r2SCAN+rVV10 predicts that polar orthorhombic (Pca21) HfO2 with Sc on 9.38% of the cation sites and P on 9.38% of the cation sites (stress-free, one quasi-random Hf26Sc3P3O64 cell) has an effective coordination number of O of 2.8 and a mean bond length of O of 2.006 Å.

r2SCAN+rVV10 predicts that non-polar orthorhombic (Pbcn) Hf0.5Zr0.5O2 with Ce on 6.25% of the cation sites (clamped to the polar phase's (111) plane at +3% biaxial strain, in its own lowest orientation, one quasi-random Hf15Zr15Ce2O64 cell) has an effective coordination number of O of 2.9 and a mean bond length of O of 2.107 Å.

r2SCAN+rVV10 predicts that antipolar orthorhombic Pbca Hf$_{0.5}$Zr$_{0.5}$O$_2$ with a titanium cation fraction of 6.25% (Hf$_{15}$Zr$_{15}$Ti$_2$O$_{64}$ SQS supercell, one configuration, matched to the polar phase's (001) plane at -3% biaxial strain, own lowest-energy orientation) has an effective coordination number of O of 3.4 and a mean bond length of O of 2.123 Å.

r2SCAN+rVV10 gives monoclinic (P21/c) Hf0.5Zr0.5O2 with Ni on 9.38% of the cation sites and compensating vacancies on 4.69% of the O sites (stress-free, one quasi-random Zr15Hf14Ni3O61 cell) an effective coordination number of O of 3.4 and a mean bond length of O of 2.117 Å.

r2SCAN+rVV10 predicts that Hf$_{0.5}$Zr$_{0.5}$O$_2$:Ga (6.25 cat%) in the monoclinic P21/c phase with compensating V_O on 1.56% of sites (Hf$_{15}$Zr$_{15}$Ga$_2$O$_{63}$ SQS supercell, one configuration, matched to the polar phase's (001) plane at -1% biaxial strain, own lowest-energy orientation) has an effective coordination number of O of 3.4 and a mean bond length of O of 2.113 Å.

r2SCAN+rVV10 predicts that tetragonal (P42/nmc) Hf0.5Zr0.5O2 with Mg on 6.25% of the cation sites and compensating vacancies on 3.12% of the O sites (clamped to the polar phase's (001) plane at +2% biaxial strain, in its own lowest orientation, one quasi-random Hf15Zr15Mg2O62 cell) (remark: the tetragonal cell is distorted, and is tetragonal only on average) has an effective coordination number of O of 3.2 and a mean bond length of O of 2.137 Å.

r2SCAN+rVV10 gives La,Sc-codoped t-HfO$_2$ (P42/nmc) with 6.25% La and 6.25% Sc on the cation sublattice and 3.12% of O sites vacant for charge compensation (fully relaxed, single Hf$_{28}$La$_2$Sc$_2$O$_{62}$ SQS) (remark: the tetragonal cell is distorted, and is tetragonal only on average) an effective coordination number of O of 3.4 and a mean bond length of O of 2.142 Å.

r2SCAN+rVV10 predicts that HfO$_2$ in the monoclinic P21/c phase with cation-site fractions of 3.12% Y and 3.12% Sc and a compensating O-site vacancy fraction of 1.56% (fully relaxed, single Hf$_{30}$YScO$_{63}$ SQS) has an effective coordination number of O of 3.4 and a mean bond length of O of 2.127 Å.

r2SCAN+rVV10 predicts that polar orthorhombic (Pca21) Hf0.5Zr0.5O2 with Y on 12.5% of the cation sites and compensating vacancies on 3.12% of the O sites ((001) film at 0% biaxial strain, one quasi-random Hf14Zr14Y4O62 cell) has an effective coordination number of O of 3.4 and a mean bond length of O of 2.144 Å.

r2SCAN+rVV10 predicts that monoclinic (P21/c) Hf0.5Zr0.5O2 with Si on 6.25% of the cation sites (clamped to the polar phase's (001) plane at 0% biaxial strain, in its own lowest orientation, one quasi-random Hf15Zr15Si2O64 cell) (remark: the monoclinic phase is strongly distorted) has an effective coordination number of O of 3.1 and a mean bond length of O of 2.071 Å.

r2SCAN+rVV10 gives tetragonal (P42/nmc) Hf0.5Zr0.5O2 with Ce on 3.12% of the cation sites (stress-free, one quasi-random Zr16Hf15CeO64 cell) an effective coordination number of O of 3.3 and a mean bond length of O of 2.152 Å.

r2SCAN+rVV10 gives Y–Ge co-doped polar o-phase ZrO$_2$ (Pca2_1) with Y on 12.5% and Ge on 6.25% of cation sites, compensated by vacancies on 3.12% of O sites (fully relaxed, single Zr$_{26}$Y$_4$Ge$_2$O$_{62}$ SQS) (remark: the polar phase is strongly distorted) an effective coordination number of O of 3.1 and a mean bond length of O of 2.110 Å.

r2SCAN+rVV10 gives tetragonal (P42/nmc) ZrO2 with Y on 3.12% of the cation sites, Sc on 3.12% of the cation sites and compensating vacancies on 1.56% of the O sites (stress-free, one quasi-random Zr30YScO63 cell) an effective coordination number of O of 3.4 and a mean bond length of O of 2.161 Å.

r2SCAN+rVV10 gives Sr-doped tetragonal (P42/nmc) Hf$_{0.5}$Zr$_{0.5}$O$_2$ with Sr on 3.12% of cation sites and compensating vacancies on 1.56% of O sites (Zr$_{16}$Hf$_{15}$SrO$_{63}$ SQS supercell, one configuration, matched to the polar phase's (001) plane at 0% biaxial strain, own lowest-energy orientation) (remark: the tetragonal cell is distorted, and is tetragonal only on average) an effective coordination number of O of 3.3 and a mean bond length of O of 2.138 Å.

r2SCAN+rVV10 predicts that Pca2₁ Hf$_{0.5}$Zr$_{0.5}$O$_2$:N (6.25% anion-site substitution, 3.12% of O sites vacant for charge compensation) (fully relaxed, single Hf$_{16}$Zr$_{16}$O$_{58}$N$_4$ SQS) has an effective coordination number of O of 3.4 and a mean bond length of O of 2.137 Å.

r2SCAN+rVV10 gives oxygen-deficient antipolar Pbca ZrO$_2$ with cation fractions of 12.5% Y and 6.25% Si compensated by vacancies at 3.12% of the oxygen positions (fully relaxed, single Zr$_{26}$Y$_4$Si$_2$O$_{62}$ SQS) an effective coordination number of O of 3.0 and a mean bond length of O of 2.090 Å.

r2SCAN+rVV10 predicts that Ca-doped tetragonal (P42/nmc) Hf$_{0.5}$Zr$_{0.5}$O$_2$ with Ca on 3.12% of cation sites and compensating vacancies on 1.56% of O sites (Zr$_{16}$Hf$_{15}$CaO$_{63}$ SQS supercell, one configuration, matched to the polar phase's (111) plane at 0% biaxial strain, own lowest-energy orientation) has an effective coordination number of O of 3.3 and a mean bond length of O of 2.147 Å.

r2SCAN+rVV10 gives Mg/O co-doped GaN (2.08% Mg on metal sites, 2.08% O on anion sites) constrained to the flat-layered hexagonal geometry (fully relaxed, single Ga$_{47}$MgN$_{47}$O SQS) an effective coordination number of O of 3.1 and a mean bond length of O of 1.925 Å.

r2SCAN+rVV10 gives monoclinic (P21/c) ZrO2 with Mg on 3.12% of the cation sites and Ta on 6.25% of the cation sites (stress-free, one quasi-random Zr29Ta2MgO64 cell) an effective coordination number of O of 3.4 and a mean bond length of O of 2.133 Å.

r2SCAN+rVV10 predicts that Pca2₁ Hf$_{0.5}$Zr$_{0.5}$O$_2$ with 12.5% La on cation sites, compensated by vacancies on 3.12% of O sites ((001) film, biaxial strain ε = 0%, one quasi-random cation arrangement in a Hf$_{14}$Zr$_{14}$La$_4$O$_{62}$ cell) has an effective coordination number of O of 3.2 and a mean bond length of O of 2.145 Å.

r2SCAN+rVV10 gives antipolar orthorhombic Pbca Hf$_{0.5}$Zr$_{0.5}$O$_2$ with a gallium cation fraction of 6.25% and a compensating oxygen-vacancy concentration of 1.56% of O sites (fully relaxed, single Hf$_{15}$Zr$_{15}$Ga$_2$O$_{63}$ SQS) an effective coordination number of O of 3.4 and a mean bond length of O of 2.125 Å.

r2SCAN+rVV10 gives monoclinic (P21/c) HfO2 with La on 6.25% of the cation sites and Nb on 6.25% of the cation sites (clamped to the polar phase's (001) plane at +2% biaxial strain, in its own lowest orientation, one quasi-random Hf28La2Nb2O64 cell) an effective coordination number of O of 3.3 and a mean bond length of O of 2.127 Å.

r2SCAN+rVV10 gives ZrO$_2$ in the monoclinic P21/c phase with cation-site fractions of 3.12% Al and 3.12% Sc and a compensating O-site vacancy fraction of 1.56% (fully relaxed, single Zr$_{30}$AlScO$_{63}$ SQS) an effective coordination number of O of 3.4 and a mean bond length of O of 2.130 Å.

r2SCAN+rVV10 gives wurtzite AlN with Be on 4.17% of the cation sites and O on 4.17% of the anion sites (stress-free, one quasi-random Al46Be2N46O2 cell) an effective coordination number of O of 3.1 and a mean bond length of O of 1.852 Å.

r2SCAN+rVV10 predicts that tetragonal P42/nmc ZrO$_2$ with Gd and Nb substituting 3.12% and 3.12% of the cations, respectively (fully relaxed, single Zr$_{30}$GdNbO$_{64}$ SQS) has an effective coordination number of O of 3.3 and a mean bond length of O of 2.149 Å.

r2SCAN+rVV10 predicts that tetragonal (P42/nmc) Hf0.75Zr0.25O2 with Ba on 3.12% of the cation sites and compensating vacancies on 1.56% of the O sites (stress-free, one quasi-random Hf23Zr8BaO63 cell) (remark: the tetragonal cell is distorted, and is tetragonal only on average) has an effective coordination number of O of 3.4 and a mean bond length of O of 2.146 Å.

r2SCAN+rVV10 gives Pca2₁ Hf$_{0.5}$Zr$_{0.5}$O$_2$ with 6.25% Fe on cation sites, compensated by vacancies on 1.56% of O sites (fully relaxed, single Hf$_{15}$Zr$_{15}$Fe$_2$O$_{63}$ SQS) an effective coordination number of O of 3.4 and a mean bond length of O of 2.128 Å.

r2SCAN+rVV10 gives ZrO$_2$ in the monoclinic P21/c phase with cation-site fractions of 12.5% Gd and 6.25% Ce and a compensating O-site vacancy fraction of 3.12% (fully relaxed, single Zr$_{26}$Gd$_4$Ce$_2$O$_{62}$ SQS) an effective coordination number of O of 3.3 and a mean bond length of O of 2.159 Å.

r2SCAN+rVV10 predicts that P21/c ZrO$_2$ with 6.25% of the cations replaced by Si and 6.25% by Ti (fully relaxed, single Zr$_{28}$Si$_2$Ti$_2$O$_{64}$ SQS) (remark: the monoclinic phase is strongly distorted) has an effective coordination number of O of 3.0 and a mean bond length of O of 2.063 Å.

r2SCAN+rVV10 gives Pca2₁ Hf$_{0.5}$Zr$_{0.5}$O$_2$ with 6.25% Cd on cation sites, compensated by vacancies on 3.12% of O sites (fully relaxed, single Hf$_{15}$Zr$_{15}$Cd$_2$O$_{62}$ SQS) an effective coordination number of O of 3.4 and a mean bond length of O of 2.135 Å.

r2SCAN+rVV10 predicts that polar orthorhombic (Pca21) Hf0.5Zr0.5O2 with Mg on 3.12% of the cation sites and compensating vacancies on 1.56% of the O sites (clamped to the polar phase's (001) plane at 0% biaxial strain, in its own lowest orientation, one quasi-random Zr16Hf15MgO63 cell) has an effective coordination number of O of 3.4 and a mean bond length of O of 2.134 Å.

r2SCAN+rVV10 predicts that P21/c HfO$_2$ with 6.25% of the cations replaced by Si and 6.25% by Ce (fully relaxed, single Hf$_{28}$Si$_2$Ce$_2$O$_{64}$ SQS) has an effective coordination number of O of 3.0 and a mean bond length of O of 2.074 Å.